Formula	Symmetry	System	Functional	Remark	Ballistic conductance (Fermi level shifted by -0.2 eV) [G₀]	Ballistic conductance (Fermi level shifted by -0.1 eV) [G₀]	Ballistic conductance (Fermi level shifted by +0.1 eV) [G₀]	Ballistic conductance (Fermi level shifted by +0.2 eV) [G₀]
cubic Rh	Fm3̄m	free-standing [100] nanowire (d = 0.98 nm), periodic cell of 21 atoms, current parallel to the wire, at 300 K	r2SCAN	not checked against measurements; magnetic here, unlike the bulk, perhaps spuriously; functionals differ widely on its moments; another spin state competes	13.6	14.3	12.4	11.0
ZrSi2	Cmcm	free-standing 0.84 nm diameter [001] nanowire, 12 atoms per repeat, as Zr4Si8, 300 K, current along the wire	r2SCAN	not checked against measurements; magnetic here, unlike the bulk, perhaps spuriously; another spin state competes	1.90	2.69	2.81	2.92
tetragonal MoSi₂	I4/mmm	free-standing [100] nanowire (d = 2.04 nm), longitudinal transport at 300 K, one 78-atom Mo₂₆Si₅₂ unit per period	RPBE on rescaled r²SCAN geometries	not checked against measurements; functionals differ widely on its moments; its moments gain little, and may vanish with more k-points	13.5	14.3	11.0	9.78
HfN	Fm-3m	free-standing 0.6 nm diameter [110] nanowire, 8 atoms per repeat, as Hf4N4, 300 K, current along the wire	RPBE on rescaled r²SCAN geometries	not checked against measurements; very sensitive to the Fermi level	1.49	1.49	2.08	3.28